First-principles data

According to DFT-PBEsol, In at the coincidence interface of Ru(0001) with Al-terminated α-Al$_{2}$O$_{3}$(0001) (one solute atom per 0.76 nm², matched at 3:1 surface cells, rotated by 30°, Al2O3 strained by -1.6% and -1.6%) (remark: the same calculation in r2SCAN missed its lab check; an idealized interface, with no sites tried inside the Al2O3; the cell's two interfaces act on each other across the thin layer; a lower structure may exist; a lower, rearranged form isn't counted) has a Rice-Wang change in the work of separation per solute atom (negative if embrittling) (solute on the Ru fracture surface) of -2.71 eV.
According to DFT (r2SCAN), interfacial Pt in the Mo(110)/Si$_{3}$N$_{4}$(0001) coincidence interface (beta polymorph of Si$_{3}$N$_{4}$) (one solute atom per 1.05 nm², matched at 15:2 surface cells, rotated by 19.5°, Si3N4 strained by 3.6% and 1.5%) (remark: this method missed its lab check; an idealized interface, with no sites tried inside the Si3N4; the fracture surfaces are metastable; the parted face has a broken bond, near which the guest sits; includes a transfer of charge that parted faces wouldn't have) has a Rice-Wang change in the work of separation per solute atom (negative if embrittling) (solute on the Si3N4 fracture surface) of 1.18 eV and a change in the work of separation per area (solute on the Si3N4 fracture surface) of 0.18 J/m².
According to DFT (r2SCAN), Y at the bcc Mo Σ9 (221)[1$\bar{1}$0] symmetric tilt GB (one solute atom per 0.89 nm²) (remark: only its sign was checked against measurements) has a Rice-Wang change in the work of separation per solute atom (negative if embrittling) (solute left where the cleavage finds it) of -0.37 eV and a change in the work of separation per area (solute left where the cleavage finds it) of -0.07 J/m².
At the DFT-PBEsol level, P substituting for Si at the coincidence interface of tetragonal MoSi2(110) with N-terminated TiN(111) (one solute atom per 0.71 nm², matched at 4:9 surface cells, rotated by 0.1°, TiN strained by 0.9% and 0.6%) (remark: the same calculation in r2SCAN missed its lab check; an idealized interface, with no sites tried inside the TiN; the fracture surfaces are metastable) shows a Rice-Wang change in the work of separation per solute atom (negative if embrittling) (solute on the MoSi2 fracture surface) of -0.90 eV.
At the DFT-PBEsol level, C replacing Si at the Ti-terminated TiN(111)/C54 TiSi$_{2}$(001) coincidence interface (one solute atom per 1.38 nm², matched at 7:19 surface cells, rotated by 4.2°, TiN strained by -3.1% and -3.6%, with a the shortest axis and c the longest) (remark: the same calculation in r2SCAN missed its lab check; an idealized interface, with no sites tried inside the TiN; the host has moments that may be an artifact; the interface was relaxed in a higher electronic state; the fracture surfaces are metastable; the conductor would break within itself first) shows a Rice-Wang change in the work of separation per solute atom (negative if embrittling) (solute on the TiN fracture surface) of -0.03 eV.
At the DFT-PBEsol level, Nb at the Cu(111)/TaN(0001) coincidence interface with N-terminated WC-type TaN (one solute atom per 0.66 nm², matched at 4:3 surface cells, rotated by 30°, TaN strained by -0.6% and -0.6%) (remark: the same calculation in r2SCAN missed its lab check; an idealized interface, with no sites tried inside the TaN; may depend strongly on the coverage; the two sides sheared, so it depends on the coverage; the fracture surfaces are metastable) shows a Rice-Wang change in the work of separation per solute atom (negative if embrittling) (solute on the TaN fracture surface) of -0.79 eV.
According to DFT-PBEsol, interstitial B at the coincidence interface of tetragonal MoSi2(110) with N-terminated wurtzite AlN(000-1) (one solute atom per 0.71 nm², matched at 4:9 surface cells, rotated by 0.1°, AlN strained by -2.8% and -3.1%) (remark: the same calculation in r2SCAN missed its lab check; an idealized interface, with no sites tried inside the AlN; the fracture surfaces are metastable; the conductor would break within itself first) has a Rice-Wang change in the work of separation per solute atom (negative if embrittling) (solute on the MoSi2 fracture surface) of -0.58 eV.
At the RPBE level, a Ru_Al substitutional defect at the Σ3 (112)[1$\bar{1}$0] symmetric tilt GB in Al$_{3}$Sc (L1_2) (one solute atom per 1.64 nm²) (remark: not checked against measurements; the cut leaves faces that lie above the crystal's plain ones) shows a Rice-Wang change in the work of separation per solute atom (negative if embrittling) (solute left where the cleavage finds it) of 1.29 eV.
At the rev-vdW-DF2 level, F solute at the Ru(0001)∥BLG coincidence-lattice interface (one solute atom per 0.82 nm², matched at 13:16 surface cells, rotated by 13.9°, graphene strained by -1% and -1%) (remark: the same calculation in r2SCAN missed its lab check; an idealized interface, with no sites tried inside the graphene) shows a Rice-Wang change in the work of separation per solute atom (negative if embrittling) (solute on the Ru fracture surface) of -1.72 eV.
According to DFT-PBEsol, Mg at the coincidence-site interface formed by Cu(111) and wurtzite-type AlN(000$\bar{1}$) with N termination (one solute atom per 0.72 nm², matched at 13:9 surface cells, rotated by 13.9°, AlN strained by -2.2% and -2.2%) (remark: the same calculation in r2SCAN missed its lab check; an idealized interface, with no sites tried inside the AlN; the cell's two interfaces act on each other across the thin layer; the fracture surfaces are metastable; the conductor would break within itself first) has a Rice-Wang change in the work of separation per solute atom (negative if embrittling) (solute on the Cu fracture surface) of 0.75 eV.
At the RPBE level, S substituting for Co at the coincidence interface of B20 CoSi(001) with bcc Ta(110) (one solute atom per 1.15 nm², matched at 6:15 surface cells, rotated by 1°, Ta strained by 2.7% and -3.2%) (remark: the same calculation in r2SCAN missed its lab check; an idealized interface, with no sites tried inside the Ta; a lower, rearranged form isn't counted; the interface was relaxed in a higher electronic state; a lower, rearranged form on a fracture surface isn't counted; the host has moments that may be an artifact; the conductor would break within itself first) shows a Rice-Wang change in the work of separation per solute atom (negative if embrittling) (solute on the Ta fracture surface) of -3.23 eV.
According to RPBE, Bi solute at the Σ7(321)[$\bar{1}$11] STGB of fcc Cu (one solute atom per 0.96 nm²) (remark: only its sign in r2SCAN was checked against measurements) has a Rice-Wang change in the work of separation per solute atom (negative if embrittling) (solute left where the cleavage finds it) of -1.05 eV.
At the DFT (r2SCAN) level, aluminum substituted on a Ti site at the CSL interface between C54-type TiSi$_{2}$(001) and Si-terminated 3C-SiC(111) (one solute atom per 0.59 nm², matched at 3:7 surface cells, rotated by 10.7°, SiC strained by 1.6% and 1%, with a the shortest axis and c the longest) (remark: this method missed its lab check; an idealized interface, with no sites tried inside the SiC; includes a transfer of charge that parted faces wouldn't have) shows a Rice-Wang change in the work of separation per solute atom (negative if embrittling) (solute on the SiC fracture surface) of -1.33 eV and a change in the work of separation per area (solute on the SiC fracture surface) of -0.36 J/m².
According to DFT-PBEsol, S at the (11-22)[1-100] symmetric tilt grain boundary in hcp Ru (one solute atom per 0.95 nm²) (remark: only its sign in r2SCAN was checked against measurements) has a Rice-Wang change in the work of separation per solute atom (negative if embrittling) (solute left where the cleavage finds it) of -3.03 eV.
According to DFT-PBEsol, Ni_Al at the (112)[1$\bar{1}$0] symmetric tilt grain boundary in θ-CuAl$_{2}$ (one solute atom per 0.83 nm²) (remark: not checked against measurements; the fracture surfaces are metastable) has a Rice-Wang change in the work of separation per solute atom (negative if embrittling) (solute at its most stable site on either fracture surface) of -0.25 eV.
At the DFT (r2SCAN) level, F interstitial segregant at the (114)[1$\bar{1}$0] symmetrical tilt grain boundary in C11b-type WSi$_{2}$ (one solute atom per 0.82 nm²) (remark: not checked against measurements; on the faces it's nearly two separate defects) shows a Rice-Wang change in the work of separation per solute atom (negative if embrittling) (solute left where the cleavage finds it) of -3.41 eV, a change in the work of separation per area (solute left where the cleavage finds it) of -0.67 J/m² and a free-surface segregation energy from an interstitial site in bulk WSi2 (negative if bound) (solute left where the cleavage finds it) of -6.89 eV.
According to RPBE, Mn replacing Ni at the coincidence-site interface joining the (110) face of NiAl to the (110) face of body-centred cubic Ta (one solute atom per 0.70 nm², matched at 2:3 surface cells, rotated by 0°, Ta strained by 0.1% and 0.1%) (remark: the same calculation in r2SCAN missed its lab check; an idealized interface, with no sites tried inside the Ta; the conductor would break within itself first) has a Rice-Wang change in the work of separation per solute atom (negative if embrittling) (solute on the Ta fracture surface) of 0.72 eV.
At the DFT-PBEsol level, Ag replacing Si at the coincidence-lattice interface between Si-terminated CoSi$_{2}$(111) and Ta-terminated TaN(0001) in the WC structure (one solute atom per 0.86 nm², matched at 7:12 surface cells, rotated by 10.9°, TaN strained by -2.2% and -2.2%) (remark: the same calculation in r2SCAN missed its lab check; an idealized interface, with no sites tried inside the TaN; the conductor would break within itself first) shows a Rice-Wang change in the work of separation per solute atom (negative if embrittling) (solute on the CoSi2 fracture surface) of -0.19 eV.
At the DFT (r2SCAN) level, Co in place of Ti at the coincidence-lattice heterointerface of C54 TiSi$_{2}$(001) and Ta-terminated WC-type TaN(0001) (one solute atom per 1.38 nm², matched at 7:19 surface cells, rotated by 4.2°, TaN strained by -1.2% and -1.8%, with a the shortest axis and c the longest) (remark: this method missed its lab check; an idealized interface, with no sites tried inside the TaN; may depend strongly on the coverage; the host has moments that may be an artifact; the fracture surfaces are metastable; the conductor would break within itself first) shows a Rice-Wang change in the work of separation per solute atom (negative if embrittling) (solute on the TaN fracture surface) of 1.08 eV and a change in the work of separation per area (solute on the TaN fracture surface) of 0.13 J/m².
According to RPBE, Co substituting for Cu at the coincidence interface of Al-terminated θ-CuAl2(001) with TiN(001) (one solute atom per 0.72 nm², matched at 1:4 surface cells, rotated by 0°, TiN strained by 0.3% and 0.3%) (remark: the same calculation in r2SCAN missed its lab check; an idealized interface, with no sites tried inside the TiN) has a Rice-Wang change in the work of separation per solute atom (negative if embrittling) (solute on the CuAl2 fracture surface) of 0.20 eV.
According to DFT (r2SCAN), interstitial H at a Σ5 (310)[001] symmetric tilt grain boundary in C1-structured CoSi$_{2}$ (one solute atom per 0.89 nm²) (remark: not checked against measurements; the fracture surfaces are metastable; the host has moments that may be an artifact) has a Rice-Wang change in the work of separation per solute atom (negative if embrittling) (solute at its most stable site on either fracture surface) of -0.94 eV, a change in the work of separation per area (solute at its most stable site on either fracture surface) of -0.17 J/m² and a free-surface segregation energy from an interstitial site in bulk CoSi2 (negative if bound) (solute at its most stable site on either fracture surface) of -1.77 eV.
At the DFT (r2SCAN) level, Nb segregated to the coincidence interface between Cu(111) and Ru(0001) (one solute atom per 0.72 nm², matched at 13:12 surface cells, rotated by 16.1°, Ru strained by -2.7% and -2.7%) (remark: this method missed its lab check; an idealized interface, with no sites tried inside the Ru; the conductor would break within itself first) shows a Rice-Wang change in the work of separation per solute atom (negative if embrittling) (solute on the Ru fracture surface) of 0.39 eV and a change in the work of separation per area (solute on the Ru fracture surface) of 0.09 J/m².
According to RPBE, Cl substituting for Si at the coincidence interface of Si-terminated NiSi2(111) with N-terminated TiN(111) (one solute atom per 0.88 nm², matched at 7:12 surface cells, rotated by 10.9°, TiN strained by -2.8% and -2.8%) (remark: the same calculation in r2SCAN missed its lab check; an idealized interface, with no sites tried inside the TiN; the fracture surfaces are metastable; a lower, rearranged form isn't counted; the conductor would break within itself first) has a Rice-Wang change in the work of separation per solute atom (negative if embrittling) (solute on the NiSi2 fracture surface) of -3.24 eV.
According to rev-vdW-DF2, P at the coincidence interface of Ir(111) with two sheets of graphene (one solute atom per 0.83 nm², matched at 13:16 surface cells, rotated by 13.9°, graphene strained by -0.5% and -0.5%) (remark: the same calculation in r2SCAN missed its lab check; an idealized interface, with no sites tried inside the graphene) has a Rice-Wang change in the work of separation per solute atom (negative if embrittling) (solute on the graphene fracture surface) of 4.53 eV.